DFT results

When TaNbNi₂ in P4/mmm, no. 123 is calculated with PET-OMat-S (machine-learned potential), the ΔE_f is -0.15 eV atom⁻¹.
When Ga₇NP₆ in I4̄m2, no. 119 is calculated with HSE06 hybrid DFT, the electron effective mass m* is 0.21 m_e.
When Sc₃AlN₄ in C2/m, no. 12 is calculated with LC-ωPBE, the computed lowest direct bandgap is 7.439 eV.
We ran HSE06 hybrid DFT on Ru2AlNi in Pmm2 and found that its near-Fermi-level density of states (DOS, window half-width ≈ 0.2 eV) is 0.385 states/eV per atom and its average Fermi velocity is 5.093 10⁵ m/s.
We ran HSE06 hybrid DFT on TaW₃Ni₂ in Fmm2, no. 42 and found that its computed E_g is 0.00 eV.
When hcp Rh in P6₃/mmc, no. 194 (at 4 GPa) is calculated with HSE06 hybrid DFT, the near-Fermi-level density of states (DOS, window half-width ≈ 0.2 eV) is 1.294 states/eV per atom.
We ran DFT (PBEsol) on Mg2YIr2 in I4/mmm (on the lattice of Mg2YFe2) and found that its wavenumber of the lowest-lying optical phonon at the Brillouin zone centre (negative if imaginary) is 51.82 cm⁻¹.
When Mg₃SSe₂ in Immm, no. 71 (+1% biaxial strain in the (001) plane) is calculated with r2SCAN meta-GGA (remark: without LO-TO splitting), the ω_max(Γ) is 258 cm⁻¹.